{"formula": "HfTa4Mo", "sg": "C2/m", "xc": "r²SCAN", "formation energy from the elements [eV/atom]": 0.0}
{"formula": "intermetallic Sc₅Rh₄Ir", "sg": "P4/mmm", "xc": "r²SCAN", "imaginary dielectric function ε2 (interband only) at 0.5 eV": 93, "imaginary dielectric function ε2 (interband only) at 0.75 eV": 60, "imaginary dielectric function ε2 (interband only) at 1 eV": 50, "imaginary dielectric function ε2 (interband only) at 1.25 eV": 28, "imaginary dielectric function ε2 (interband only) at 1.5 eV": 19, "imaginary dielectric function ε2 (interband only) at 2 eV": 10}
{"formula": "strontium rhodium silver germanide SrRhAgGe", "sg": "P4/nmm", "xc": "r²SCAN", "formation energy from the elements [eV/atom]": -0.5}
{"formula": "LiMg2ScSe4", "sg": "P2/m", "xc": "r²SCAN", "average Bader charge of Li [e]": 0.90, "average Bader charge of Mg [e]": 1.69, "average Bader charge of Sc [e]": 1.83, "average Bader charge of Se [e]": -1.53}
{"formula": "C₁₆H₁₂N₆Pd", "sg": "P2₁/c", "xc": "r²SCAN+rVV10", "calculated smallest direct gap [eV]": 2.42}
{"formula": "K₂Sn(SO₄)₂", "sg": "R3̄m", "xc": "HSE", "calculated smallest direct gap [eV]": 5.44, "calculated SOC-corrected band gap [eV]": 5.17, "calculated Eg^dir (with SOC) [eV]": 5.37}
{"formula": "barium scandium plutonium oxide Ba₂ScPuO₆", "sg": "Fm3̄m", "xc": "r²SCAN shifted to the HSE06 gap", "long-wavelength refractive index": 2.07, "ε_inf": 4.28, "n at 589 nm": 2.13, "direct absorption edge (α = 1 μm⁻¹) [eV]": 2.73, "calculated blueshift of the absorption onset from the bandgap [eV]": 0.03, "direct absorption edge (α = 10 μm⁻¹) [eV]": 4.11}
{"formula": "MnSe2O5", "sg": "Pbcn", "xc": "HSE", "calculated smallest direct gap [eV]": 3.72}
{"formula": "strontium hafnium zirconium oxide Sr₂HfZrO₆", "sg": "Fm3̄m", "xc": "r²SCAN", "bulk modulus B [GPa]": 171}
{"formula": "cesium thallium calcium fluoride Cs₂TlCa₂F₇", "sg": "I4/mmm", "xc": "r²SCAN shifted to the HSE06 gap", "long-wavelength refractive index": 1.58, "ε_inf": 2.49, "n at 589 nm": 1.59, "long-wavelength birefringence": 0.001, "refractive-index anisotropy at 589 nm": 0.001, "Abbe's number": 53}
{"formula": "titanium tungsten boride TiWB₂", "sg": "Pmc2₁", "xc": "r²SCAN", "bulk modulus B [GPa]": 294}
{"formula": "strontium iridium antimonide SrIrSb", "sg": "C2/m", "xc": "r²SCAN+rVV10", "absorption cross section per unit volume of a small sphere in water from 400 to 700 nm [μm²/μm³]": 17, "absorption cross section per unit volume of a small sphere in water from 700 to 1350 nm [μm²/μm³]": 4.7}
{"formula": "silver fluorosulfate (AgSO₃F)", "sg": "P2₁", "xc": "GW (G0W0@r²SCAN)", "calculated smallest direct gap [eV]": 5.94, "renormalisation factor Z at the valence-band maximum": 0.81, "QP renormalization factor Z_CBM": 0.86, "calculated SOC-corrected band gap [eV]": 5.70, "calculated Eg^dir (with SOC) [eV]": 5.89}
{"formula": "tantalum bromide Ta₃Br₇", "sg": "Cmce", "xc": "r²SCAN+rVV10", "∂Eg/∂p [meV/GPa]": 38.2, "calculated hydrostatic deformation potential of the gap (dE_g/dlnV) [eV]": -0.73, "calculated volume deformation potential of the minimum direct band gap [eV]": -0.72, "bulk modulus [GPa]": 19.1}
{"formula": "rubidium potassium mercury fluoride RbKHgF₆", "sg": "P3m1", "xc": "r²SCAN", "distance between the nearest mercury and fluorine atoms [Å]": 2.08, "distance between the nearest potassium and fluorine atoms [Å]": 2.86, "distance between the nearest rubidium and fluorine atoms [Å]": 2.86}
{"formula": "manganese iron vanadium oxide Mn₃Fe₄V₆O₂₄", "sg": "P1̄", "xc": "r²SCAN+U", "bulk modulus B [GPa]": 100}
{"formula": "platinum indium arsenide Pt₃In₂As", "sg": "Cmcm", "xc": "r²SCAN", "electric field gradient Vzz at In [×10²¹ V/m²]": -8.97, "asymmetry parameter η of the In EFG tensor": 0.42, "unsigned quadrupole coupling constant (QCC) of In [MHz]": 167, "highest nuclear quadrupole resonance frequency of indium [MHz]": 27.5, "electric field gradient Vzz at As [×10²¹ V/m²]": 5.18, "asymmetry parameter η of the As EFG tensor": 0.65}
{"formula": "intermetallic YMg₂Sn₂", "sg": "P4/mmm", "case": "recoil-free γ-ray resonance absorption by tin-119", "xc": "r²SCAN", "tin isomer shift referenced to SnO₂ or CaSnO₃ [mm/s]": 1.96, "QS(Sn) [mm/s]": -0.88, "electric field gradient Vzz at Sn [×10²¹ V/m²]": 10.6, "asymmetry parameter η of the Sn EFG tensor": 0.00}
{"formula": "FrTaN2", "sg": "Fd-3m", "xc": "r²SCAN shifted to the HSE06 gap", "direct absorption edge (α = 10 μm⁻¹) [eV]": 3.36, "α_direct at λ = 589 nm [per μm]": 0.00, "ideal PCE at 0.5 μm absorber thickness (direct transitions only) [%]": 3.2}
{"formula": "titanium gallium carbide Ti₆GaC", "sg": "R3̄", "xc": "r²SCAN", "Drude plasma energy ħΩ_p [eV]": 2.06, "root-mean-square Fermi velocity [×10⁵ m/s]": 2.09, "bulk resistivity × electron mean free path [×10⁻¹⁶ Ω m²]": 26.1, "lowest Drude plasma frequency [eV]": 1.94, "largest intraband plasma frequency [eV]": 2.29, "product of resistivity and electron mean free path along the most favourable axis [×10⁻¹⁶ Ω m²]": 21.5}
{"formula": "barium niobium oxide Ba₄Nb₂₅O₄₀", "sg": "P2/m", "xc": "r²SCAN", "net spin moment [μ_B/atom]": 0.0}
{"formula": "FeV2O6", "sg": "C2/m", "xc": "r²SCAN+U", "elastic stiffness constant C44 [GPa]": 54.7, "elastic stiffness constant C55 [GPa]": 48.7, "elastic stiffness constant C66 [GPa]": 50.8, "elastic stiffness constant C15 [GPa]": -24.8, "elastic stiffness constant C25 [GPa]": -46.0, "elastic stiffness constant C35 [GPa]": -54.0}
{"formula": "MgZr2In3", "sg": "Cmmm", "xc": "r²SCAN", "Drude plasma energy ħΩ_p [eV]": 4.19, "root-mean-square Fermi velocity [×10⁵ m/s]": 6.20, "bulk resistivity × electron mean free path [×10⁻¹⁶ Ω m²]": 18.2, "lowest Drude plasma frequency [eV]": 3.63, "largest intraband plasma frequency [eV]": 4.90, "product of resistivity and electron mean free path along the most favourable axis [×10⁻¹⁶ Ω m²]": 13.0}
{"formula": "C₁₂H₈CaN₂O₆", "sg": "P2₁/c", "xc": "r²SCAN+rVV10", "number of electrons in occupied 1s states per H atom": 0.7, "mean energy of the filled hydrogen 1s states measured from the valence band edge [eV]": -6.22}
{"formula": "Y2Te4O11", "sg": "C2/c", "xc": "r²SCAN with spin–orbit coupling", "Eg (r2SCAN+SOC) [eV]": 3.79}
{"formula": "intermetallic Ti₃ZnIn₂", "sg": "P4/mmm", "xc": "r²SCAN", "average Bader charge of Ti [e]": 0.94, "average Bader charge of Zn [e]": -1.12, "average Bader charge of In [e]": -0.85}
{"formula": "calcium manganese nickel arsenide Ca₂MnNi₄As₃", "sg": "P4̄m2", "xc": "r²SCAN with spin–orbit coupling", "magnetocrystalline anisotropy energy per unit volume [MJ/m³]": 0.072, "magneto-crystalline anisotropy energy E_MCA [meV per magnetic atom]": 0.072}
{"formula": "intermetallic GdRh₂In", "sg": "P4/mmm", "xc": "r²SCAN", "absorption cross section per unit volume of a small sphere in water from 400 to 700 nm [μm²/μm³]": 16, "absorption cross section per unit volume of a small sphere in water from 700 to 1350 nm [μm²/μm³]": 3.8}
{"formula": "Ca2Ni3GaSi4", "sg": "P-4m2", "xc": "r²SCAN", "Ca 3d PDOS at EF (states/eV/Ca atom)": 0.28, "Ni 3d PDOS at EF (states/eV/Ni atom)": 0.42, "Ga 4s PDOS at EF (states/eV/Ga atom)": 0.017, "Ga 4p PDOS at EF (states/eV/Ga atom)": 0.15, "Si 3p PDOS at EF (states/eV/Si atom)": 0.34}
{"formula": "V2Al3", "sg": "P4/m", "xc": "r²SCAN", "average atomic basin volume of vanadium from Bader analysis [Å3]": 14.0, "average atomic basin volume of aluminum from Bader analysis [Å3]": 14.4}
{"formula": "BaGdCuTe₂Se", "sg": "Cmcm", "xc": "HSE", "calculated band gap [eV]": 1.2}
{"formula": "BaBiAtO₆", "sg": "P312", "xc": "r²SCAN shifted to the HSE06 gap", "no(589 nm)": 2.28, "refractive index for 589 nm light polarised parallel to the c-axis": 2.08}